Nb₃V₃Pt₂ [R32] / r2SCAN meta-GGA / formation energy per atom: -0.43 eV atom⁻¹
Cd₃Zn₆Se₃AsTe₅ [Cm], middle impurity pair / SOGGA (remark: doubtful: it includes the strain energy of another functional's geometry) / pair interaction energy E_int (negative values indicate attraction): -0.005 eV
ordered Mg₀.₅Zn₀.₅Te (001) [Pnma], 11.5 Å thick / N12-SX / ionisation energy: 5.16 eV
LaPtAs (112̄0) [P6̄m2], 10.8 Å thick / DFT (PBEsol) / specific surface energy: 1.29 J m⁻²
Rb₂In₂As₂O (010) [C2/m], 8.6 Å thick / HSE06 hybrid DFT / average nearest-neighbor distance: 2.462 angstrom / extent of the slab's atomic coordinates along the surface normal: 6.733 angstrom / shortest interatomic distance d_min: 2.023 angstrom
Ta2Mn [I4/mmm], neutral Ta vacancy, 27-atom cell, Ta-rich / PET-MAD-S 1.6 (machine-learned potential) / E_form: 3.23 eV
Ba2Au [P-3m1], Ag substituting for Au, 1 in 9 / MACE-MPA-0 (machine-learned potential) / substitutional energy: 1.11 eV
ordered Zr₀.₅Ti₀.₅C (112̄0) [R3̄m], 9.5 Å thick / DFT-LDA / DOS within ~0.2 eV of E_F: 0.326 states/eV per atom
LaAuAsH [P3m1] / PBEsol+D3(BJ) / volume: 17.3 A^3/atom
VSn₂Se₆ [R3̄], two-dimensional crystal, 2 layers thick / r2SCAN+rVV10 (remark: doubtful: the cells may differ in a second way, such as a distortion that only some of them made, so their differences needn't come from the stated change) / DOS within ~0.2 eV of E_F: 0.249 states/eV per atom
Y3Au2Ga [P4/mmm] / DFT-LDA / calculated band gap: 0.00 eV
PtSnV₂Se₈ [C2/m], two-dimensional crystal, thickness 1 layer / r2SCAN+D3(BJ) / DOS within ~0.2 eV of E_F: 0.275 states/eV per atom / spin polarisation in the vicinity of the Fermi level: 72.29 % / maximum local spin moment: 1.327 μ_B